Calculated properties

| crystal | case | theory | remark | initial-state oxygen 1s core-electron binding energy minus its mean value in the film without defects [eV] | initial-state ΔBE(O 1s) vs. the same atom without the defect [eV] |
|---|---|---|---|---|---|
| reduced-density amorphous InGaZnO4 (ρ = 5.53 g cm⁻³) | O atom (bonded to 3 In and 1 Zn; 3.28 Å from the defect) at an O vacancy (charge +2; the missing O was bonded to 2 Ga and 3 Zn; nearest metals Zn at 2.1 Å, Ga at 2.2 Å, Zn at 2.4 Å, Zn at 2.4 Å and Ga at 2.8 Å) | r²SCAN | not checked against measurements; a learned potential made the glass; includes a lasting rearrangement of the glass; without the cell's charged background, about 0.2 eV higher per unit of positive charge; with the core hole its sign may differ | 0.14 | 0.06 |